DFT results

We ran r²SCAN on tetragonal Cu4HfSe4 [I-42m] and found that its ab-plane hole mass is 1.2 m_0 and its c-axis hole mass mh,c is 1.6 m_0.
We ran r²SCAN on BaRuVO6 [P312] and found that its ab-plane hole mass is 3.3 m_0 and its c-axis hole mass mh,c is 42 m_0.
We ran r2SCAN+rVV10 on GaPSe4 [P21/c] and found that its mh* (19° from c) is 0.69 m_0, its hole effective mass along the b axis is 1.5 m_0 and its effective mass of holes at 19° to the bc-plane normal is 1.8 m_0.
We ran r2SCAN+rVV10 on RbK3Np2Se6 [C2/m] and found that its hole effective mass along the b axis is 0.80 m_0, its mh* (6° from c) is 3.6 m_0 and its effective mass of holes at 6° to the bc-plane normal is 13 m_0.
When trigonal Ba3P2 [P-3m1] is calculated with r2SCAN+rVV10, the ab-plane hole mass is 1.6 m_0 and the c-axis hole mass mh,c is 0.28 m_0.
When MnOF [P41212] is calculated with r2SCAN+U, the ab-plane hole mass is 8.8 m_0 and the c-axis hole mass mh,c is 3.2 m_0.
We ran r²SCAN on rhombohedral CsIO3 [R3m] and found that its ab-plane hole mass is 1.7 m_0 and its c-axis hole mass mh,c is 0.84 m_0.
When triclinic Fe9Ti7O24 [P1] is calculated with r2SCAN+U, the hole effective mass mh* at 4° from [010] is 19 m_0 and the hole effective mass at 2° from the normal to the ab plane is 34 m_0.
When monoclinic KSn3Br7 [C2/m] is calculated with r2SCAN+rVV10, the hole effective mass along the b axis is 0.61 m_0, the hole eff. mass (9° from [101]) is 0.80 m_0 and the hole eff. mass (7° from [10−1]) is 3.8 m_0.
We ran r²SCAN on monoclinic Li3Pm2YS6 [C2/m] and found that its hole effective mass perpendicular to the ab plane is 0.45 m_0, its hole effective mass along the b axis is 2.3 m_0 and its mh* along a is 2.4 m_0.
We ran r²SCAN on CsMn5S8 [P1] and found that its mh at 5° to [100] is 0.82 m_0, its hole effective mass mh* at 13° from [010] is 6.7 m_0 and its hole effective mass at 13° from the normal to the ab plane is 10 m_0.
We ran r2SCAN+rVV10 on monoclinic Ba6AuP3 [P2_1/m] and found that its c-axis hole mass mh,c is 0.67 m_0, its hole effective mass along the b axis is 2.1 m_0 and its effective hole mass mh along the reciprocal axis a* is 3.0 m_0.